Computed values

Calculations on Mn on Cd's site in wurtzite CdSe (P63mc) with r²SCAN+rVV10 with HSE06 band edges (remark: a further charge may be stable; this method missed its lab check) yield an only thermodynamically stable charge state of 0.00 e.